Computed values

Formula & Space group & Method & Remark & Enthalpy of mixing ΔH$_{mix}$ from the I$\bar{4}$2m end members AuCuIn$_2$Te$_4$ and AuAgIn$_2$Te$_4$ [meV per atom] \\
\hline
Au2CuAgIn4Te8 & Amm2 & r2SCAN0 & doubtful: it includes the strain energy of another functional's geometry & 2.689 \\